Calculated properties

Zr2TaNb5O12 (P1, triclinic) by r2SCAN+D3(BJ)-ATM → mean clamped-ion dielectric constant 6.347, directionally averaged long-wavelength refractive index 2.519
MgHg4Se4Te (I-4m2, tetragonal) by DFT-PBEsol → mean atomic volume 29.3 Å³/atom
MgCd2Zn3S6 (P3m1, trigonal) by DFT-PBEsol → lowest zone-centre optic mode frequency (negative when imaginary) 29.34 1/cm, mean clamped-ion dielectric constant 5.863, directionally averaged long-wavelength refractive index 2.421
HfZrC (P3m1, trigonal) by GAM → Debye temperature from elastic constants 334.2 K
AgInSnTe4 (I-4, tetragonal) by DFT-r2SCAN → conduction-band effective mass 0.12 m_e
Al4NP2As (Pmm2) by r2SCAN+D3(BJ)-ATM (remark: doubtful) → orientationally averaged effective hole mass (harmonic average) 0.394 m_e
Fe8Co2InSn (I4/mmm) by PET-OMat-S (machine-learned potential) → lowest zone-centre optic mode frequency (negative when imaginary) 103.1 1/cm
Pb2Ge3 (Imma, orthorhombic) by DFT (LDA) → E_form 0.20 eV per atom
PbSi2CGe2 (P3m1, trigonal), +2% biaxial strain in the (11-20) plane by mBEEF → mean atomic volume 20.8 Å³/atom
CrSe2 (P-3m1) by DFT-HSE06 → magnetization M 0.79 Bohr magnetons per atom
ZnPd2In (Fm-3m, cubic) by HISS → mean atomic volume 15.8 Å³/atom
CsKNa2Te2 (P4mm, tetragonal) by PET-OMat-S (machine-learned potential) → E_form -1.01 eV per atom
PbCd2Hg2Se5 (I-4m2, tetragonal) by PET-OMat-S (machine-learned potential) → mean atomic volume 32.3 Å³/atom
Hf2MnRh (P4/mmm), +1.6% uniaxial strain along [110], other dimensions held by DFT-r2SCAN (remark: doubtful) → mean magnitude of the group velocity on the Fermi surface 4.316 10⁵ m/s
FePtO3 (R-3) by CHGNet 0.3.0 (machine-learned potential) (remark: not the ground state) → bulk modulus 160 GPa
CaCdSi (P63/mmc, hexagonal) by DFT (LDA) → D(E) averaged from about 0.2 eV below to about 0.2 eV above EF 0.186 states/eV per atom, shear modulus (VRH average) 35.15 GPa, Young's modulus (Voigt–Reuss–Hill average) 86.44 GPa, elastic tensor component C11 141.9 GPa, elastic tensor component C12 50.05 GPa, elastic tensor component C13 36.74 GPa